Calculated properties

According to PBEsol at r2SCAN's lattice, the Hf_Al-Si_Al associate in alpha-aluminium oxide (R-3c) (C3 geometry, q = 0) has a mean Si–O distance (defect Si to 3 O neighbours) of 1.735 Å.
According to r2SCAN on HSE06 geometries, the N_O-Zr_Hf associate in monoclinic hafnium dioxide (charge 0, spin 1/2, on the O site with 3 Hf at a mean 2.08 Å, about C1 symmetry, nucleus: O with 3 Hf at 2.14 to 2.26 Å and 1 Zr at 2.25 Å, 2.97 Å from the atom with the most spin) (remark: this charge is never the stable one; in a test radical the isotropic part was over 25% off the all-electron value) has an a_iso(¹⁷O) of -5.51 MHz and an anisotropic ¹⁷O hyperfine coupling constant b (A∥ = a + 2b) of -2.77 MHz.
According to r2SCAN+rVV10 on rev-vdW-DF2 geometries, an ordered monolayer of the phosphonic acid C18H39O3P (R-PO(OH)2 → RPO3H* + H*, R = octadecyl, H* on a surface anion) on bare hexagonal La2O3(0001) (remark: this kind of calculation missed its lab check; at one density or more, protons moved, so the layer isn't quite the equation's product; at one density or more, includes a rearrangement of the surface) has a surface coverage that minimizes the energy per molecule (out of 2.99, 3.74 and 4.99) of 2.99 molecules/nm².
At the r2SCAN with HSE06 band edges level, a Ni_Mg center in ordered Mg0.5Zn0.5O (Pmc21) (ordered alloy) (remark: this method missed its lab check on levels) shows a zero-phonon line for electron capture in charge state +1 of 1.96 eV, a structural relaxation energy after a defect of charge +1 captures an electron of 0.84 eV, a ⟨ħω⟩ (e⁻ capture, initial q = +1) of 69 meV, a HR factor S, lower limit (e⁻ capture, charge state +1) of 12.1, a classical nonradiative multiphonon (NMP) barrier for electron capture in charge state +1 of 0.37 eV and a spectral width of the emission at T = 300 K (e⁻ capture, initial q = +1) of 0.61 eV.
According to RPBE//r2SCAN+rVV10, the etch step (*GeH)(*Si)2Si(OH) + HF(g) + HF(g) → (*Si)2SiF(OH) + *GeH2 + HF(g) (HF breaking the Si-Ge dimer bond, with a second HF as the proton's relay) on Si0.5Ge0.5(100) surface with OH on the Si atom and H on the Ge atom of every dimer, on alternating sides of the dimer row (reactant geometry at Si: r(Si–O) = 1.66, r(Si–Si) = 2.35 and 2.36, r(Si–Ge) = 2.47 Å, scissile bond 2.47 Å, A_cell = 1.22 nm²) (remark: not checked against measurements; one random arrangement of the alloy) has an E_coads (both molecules before reaction, negative when bound) of -0.67 eV, a reaction energy from separated reactants to separated products of -0.87 eV, a ΔE on going from isolated reactants to isolated products at the preferred site among those tested of -0.92 eV, an energy of reaction from infinitely separated reactants to surface-bound products prior to desorption of -1.01 eV and an energy required to desorb the volatile reaction product of 0.14 eV.
According to HSE06 ΔSCF on r2SCAN+rVV10 geometries, a Mo atom (in ClMoO2; bonded to 2 O and Cl, and to S of the surface) of the adsorbed product of the step S-H* + MoO2Cl2 → S-MoO2Cl* + HCl on SH/H-terminated Ge(100)-(2×1) (one of each per dimer, all SH on the same side of the dimer row) (0.78 nm⁻² coverage) (remark: its lab check passed, but had no case like this; its calibration, in a metal, may not carry over; the product may have lower forms; less sure, as electrons probably drifted into a level that the hole pulls down; functionals disagree widely; less sure for a transition metal in a compound) has a Mo 3d5/2 core-level binding energy (CLBE, from the surface's pre-adsorption vacuum level, aligned to one measured peak) of 236.72 eV.
At the DFT-HSE06 level, a Si vacancy near the interface between SiO2 and relaxed Si0.5Ge0.5(001) (1.8 Å into the Si0.5Ge0.5 from interface 2, at a site bonded to 1 Ge + 1 O + 2 Si) (remark: one site in one model) shows a M_tot (spin) for charge state -1 of 1 μ_B, a shortest O-Si distance across the vacancy in charge state -1 of 1.69 Å and a highest Hirshfeld atomic spin density, on Si, q = -1 of 0.28 μ_B.
According to DFT-PBEsol, Ta_4 cluster on monolayer MoTe2 (unreacted with the surface) (remark: the same calculation in r2SCAN+rVV10 missed its lab check; the flat form isn't level) has a heaped or upright form energy, taken relative to the flat-lying form of -0.77 eV.
According to RPBE//r2SCAN+rVV10, the reaction O-AlEt2* + H2O → O-AlEt(OH)* + C2H6 (co-reactant's ligand exchange; following O-H* + AlEt3 → O-AlEt2* + C2H6; the grafted Al is bonded to one O and one OH of the surface) on amorphous Ta2O5 with 4.7 OH/nm² (A = 1.27 nm² per surface cell) (remark: not checked against measurements; one patch of a glass that a learned potential made) has an E_ads before reaction (negative = bound) of -0.23 eV, a reaction energy from separated reactants to separated products of -1.64 eV, an E_rxn with the gaseous product still adsorbed, relative to the separated reactants of -1.38 eV and an energy cost of desorbing the gaseous product from the surface of -0.26 eV.
According to r2SCAN+rVV10, a shorted FeCAP made of (001)-oriented Pca21 ZrO2 and (111)-oriented, titanium-terminated TiN electrodes (8 cation planes thick, rock-salt TiN strained to fit the film, abrupt single-domain model, polarization counted from cubic fluorite, with 1/2 O removed and 1/2 N added for each outermost cation at its top interface, polarized toward the top interface, planes counted from the interface that the polarization points away from) (remark: not checked against measurements) has an out-of-plane polar cation–anion displacement in cation layer 2 of 0.23 Å, an out-of-plane polar cation–anion displacement in cation layer 3 of 0.24 Å, an out-of-plane polar cation–anion displacement in cation layer 4 of 0.25 Å, an out-of-plane polar cation–anion displacement in cation layer 5 of 0.25 Å, an out-of-plane polar cation–anion displacement in cation layer 6 of 0.24 Å and an out-of-plane polar cation–anion displacement in cation layer 7 of 0.21 Å.
According to r2SCAN with semicore states, an O atom (bonded to 4 In at 2.07 to 2.52 Å) in amorphous indium zinc oxide with an atomic In:Zn ratio of 2:1 (quenched sample no. 5, free of defects) (remark: such values missed their lab check; a learned potential made the glass; the sign means little, as η is near 1) has a nuclear quadrupole coupling constant C_Q of ¹⁷O of -3.58 MHz.
At the LAK ΔSCF on r2SCAN geometries level, a Ga atom (neighbours O at 1.85, 1.85, 1.86 and 1.92 Å; nearest metal Ga at 2.81 Å; 1.89 Å from the defect) at an O vacancy (charge +2; the missing O was bonded to 3 Ga; nearest metals Ga at 1.9 Å, Ga at 2.6 Å, Ga at 2.8 Å, Ga at 3.0 Å and Ga at 3.0 Å) in amorphous gallium zinc oxide with an atomic Ga:Zn ratio of 5:1 (remark: not checked against measurements; a learned potential made the glass; includes a lasting rearrangement of the glass; without the cell's charged background, about 0.2 eV higher per unit of positive charge) shows a Ga 2p BE shift vs. mean Ga BE of the defect-free film of 0.32 eV.